According to PBEsol, a SrAg$_2$As$_2$(100) slab (No. 129) (film thickness 6.6 Å) has a density of states N(E) averaged over approximately E$_F$ ± 0.2 eV of 0.487 states/eV per atom.
At the PBEsol level, a slab cut parallel to the (010) plane of InI (indium(I) iodide) (thickness ~12 Å, K replacing the outermost In atoms) shows a conduction band minimum below the vacuum level of 2.15 eV.
At the PBEsol level, Al substituting for Ge in Ti2CGe MAX phase (P63/mmc) (12.5% Al) shows a density of states N(E) averaged over approximately E$_F$ ± 0.4 eV of 0.391 states/eV per atom.
According to r2SCAN+D3(BJ)-ATM, ThCu2Si2 (I4/mmm) has a density of states N(E) averaged over approximately E$_F$ ± 0.4 eV of 0.263 states/eV per atom.
At the PBEsol level, a PtHgSn(110) slab (No. 216) (film thickness 11.3 Å) shows a surface formation energy of 0.84 J/m^2.
According to PBEsol, BaSrGaVO6 (F-43m) has an average electron effective mass of 1.57 m_0.
At the PBE+rVV10L level, Ni$_3$RuSi$_8$ (No. 221) shows a density of states N(E) averaged over approximately E$_F$ ± 0.4 eV of 0.218 states/eV per atom.
At the PBEsol level, W3Mo2 (C2/m) shows a cell length a of 12.96 Å, a lattice parameter b of 4.439 Å, a lattice constant c of 2.730 Å, a ρ of 15.88 g/cm^3, an average distance from each atom to its closest neighbor of 2.719 Å and a lattice angle β of the conventional cell of 98.03 deg.
According to LDA, a CoNiGeSi(100) slab (No. 4) (film thickness 4.6 Å) has a WF of 4.87 eV.
At the PBE+D3(BJ) level, a neutral Zr interstitial in Zr2S3Se (P3m1) (24-atom cell) shows a density of states N(E) averaged over approximately E$_F$ ± 0.4 eV of 0.470 states/eV per atom.
At the r2SCAN+D3(BJ) level, a neutral Sb vacancy (site 3 of 3) in Ga3AlAsSb3 (R3m) (under -1.5% of biaxial strain in the (0001) plane (on the ordered crystal's own axes), 32-atom cell) shows a calculated energy separation between the highest filled and lowest empty states of 0.000 eV.
At the HSE06 level, a sheet of Ta2WS6 shows a calculated bandgap energy of 0.00 eV.
According to r2SCAN, an indium dopant on a tin site (In$_{Sn}$) (site 2 of 3) in SnGe (No. 156) (1 in every 12 substituted) has a density of states N(E) averaged over approximately E$_F$ ± 0.4 eV of 0.125 states/eV per atom.
At the PBE level, the (11-20) surface of VSiC2 (R3m) (6.2 Å film) (remark: doubtful: it includes the strain energy of another functional's geometry) shows a surface formation energy of 2.19 J/m^2.
At the PET-OMat-S (machine-learned potential) level, the (010) surface of Fe3Co (Cmmm) (6.0 Å film) shows a surface formation energy of 2.44 J/m^2.
At the PBEsol level, a nitrogen dopant on an oxygen site (N$_{O}$) (site 1 of 2) in GeSiO$_4$ (No. 20) (1 in every 16 substituted) shows a net spin magnetic moment per cell of 1 μB and a largest atomic spin magnetic moment of 0.532 μB.
According to optB88-vdW, a nanosheet of WMoSe$_2$Te$_2$ (No. 6) (2-layer) (remark: doubtful) has an ionization potential of 5.10 eV.
According to TPSS, a silicon dopant on a boron site (Si$_{B}$) in BAl$_3$P$_2$As$_2$ (No. 156) (1 in every 4 substituted) (remark: doubtful: it includes the strain energy of another functional's geometry) has a substitution energy of -0.63 eV.
According to PBEsol, the (101) surface of ZrO2 (P42/nmc) (8.8 Å film) has a conduction band minimum below the vacuum level of 3.17 eV. Experiment gives ZrO2 (phase not stated) an electron affinity of 2.07 eV.
According to PBE+D3(BJ), a bismuth dopant on a sulfur site (Bi$_{S}$) (site 6 of 6) in WMoS$_3$Te (No. 156) (Bi doping level: 5.56%) has a cell length a of 3.234 Å, a lattice constant c of 25.52 Å, an average of the 3 shortest interatomic distances from the doping site of 2.866 Å and a relative change in mean atomic volume of 1.774 %.
According to PBE+D3(BJ), a nanosheet of Hf$_2$ZrS$_2$Se$_4$ (No. 8) (2-layer) has a hole effective mass (harmonic mean over directions) of 0.197 m_0.
According to r2SCAN, a gold dopant on a cadmium site (Au$_{Cd}$) (site 1 of 2) in CdZnS$_2$ (No. 156) (Au doping level: 25%) (remark: doubtful) has a net spin magnetic moment per cell of 0.237 μB and a largest atomic spin magnetic moment of 0.093 μB.
According to r2SCAN, a fluorine dopant on a nitrogen site (F$_{N}$) (next to 6 Zr) in Hf$_3$Zr$_4$N$_7$ (No. 2) (1 in every 14 substituted) has a substitution energy of 0.52 eV.
At the PBE level, a neutral missing oxygen atom (Va$_{O}$) (site 2 of 4) in MnFeV$_2$O$_7$ (No. 5) (33-site supercell) shows a maximum atomic displacement in the host lattice of 0.415 Å.